SnSiGeN4 in Pm by DFT-r2SCAN → static permittivity 10.3